- densified vitreous SiO$_2$, one HCl molecule, at one supercell's bottleneck, ringed by 7 Si and 7 O atoms and centred 1.89 Å from the nearest atom of the empty host, with a closest H–O contact of 1.53 Å: rev-vdW-DF2 on r2SCAN+rVV10 geometries (remark: not checked against measurements; the glass is a bond-switching model; for the intact gas, which may also react with the glass) barrier to permeation (highest point of the easiest path through the glass, relative to the free gas) 2.48 eV, barrier to diffusion (highest point of the easiest path through the glass, relative to the lowest site) 2.40 eV